AsScTe, (010) film, slab thickness of about 8 Å, indexed in the ordered cell, As atoms nearest the surface replaced with P | DFT (PBEsol) (remark: doubtful: the gap is so narrow that the bands may be crossed or inverted) | calculated minimum direct band gap: 0.016 eV